First-principles data

detailed balance with unit sticking on rev-vdW-DF2 gives MoCl5/Mo(110) (remark: this method missed its lab check on binding energies; some starts fell apart, so it may be short-lived) a lg(k_des/s⁻¹) at T = 200 °C of -48.5, a lg(k_des/s⁻¹) at T = 300 °C of -36.9 and a lg(k_des/s⁻¹) at T = 400 °C of -28.8.

detailed balance with unit sticking on rev-vdW-DF2 predicts that N(CH3)3 adsorbed on Al/Sc-terminated Al3Sc(111) (remark: this method missed its lab check on binding energies) has a lg(k_des/s⁻¹) at T = 200 °C of 6.6, a lg(k_des/s⁻¹) at T = 300 °C of 8.3 and a lg(k_des/s⁻¹) at T = 400 °C of 9.4.

detailed balance with unit sticking on optB88-vdW//rev-vdW-DF2 predicts that AlH2Cl/Ir(111) (remark: the same calculation in rev-vdW-DF2 missed its lab check on binding energies; a bond is so stretched that an adsorbate may be little more than its pieces) has a lg(k_des/s⁻¹) at T = 200 °C of -24.5, a lg(k_des/s⁻¹) at T = 300 °C of -17.3 and a lg(k_des/s⁻¹) at T = 400 °C of -12.3.

detailed balance with unit sticking on rev-vdW-DF2 predicts that HF on the Si/Ti-terminated C54 TiSi2(131) surface (a < b < c setting) (remark: this method missed its lab check on binding energies) has a lg(k_des/s⁻¹) at T = 200 °C of 6.4, a lg(k_des/s⁻¹) at T = 300 °C of 7.9 and a lg(k_des/s⁻¹) at T = 400 °C of 8.9.